First-principles data

Within r2SCAN, a neutral Mg-on-Bi antisite in a sheet of MgZnBi (24-atom cell) (remark: doubtful) is found to have a work function of 3.9 eV.

Within HSE06, the (010) face of orthorhombic Ba₂SrAg (Pnma) (t_film = 16.6 Å) is found to have a work function of 2.3 eV.

A (001)-oriented slab of AgFeO₂ (approximately 10 Å thick, indexed in the ordered unit cell, with Na on the outermost Ag sites) was studied in r2SCAN (remark: doubtful), where its work function equals 3.1 eV.

The (11-20) face of hexagonal BaMgCu₂ (P6₃/mmc) (t_film = 9.0 Å) was studied in r2SCAN, where its work function equals 2.9 eV.